DFT results

Within hybrid DFT (HSE06), a vacancy–carbon defect pair (VN–CB) in BN (space group F4̄3m) (charge +1, spin 1/2, about C3v symmetry, nucleus: B with 4 N at 1.56 Å, 3.7 Å from the atom with the most spin, mean of 3 alike) is found to have an e²qQ/h for ¹¹B of 0.12 MHz, an atomic spin population (Voronoi partitioning) of 0.002 electrons, an integrated s spin density inside the atomic PAW sphere of 0.001 electrons and a site-projected net spin of p character (PAW sphere) of 0.001 electrons.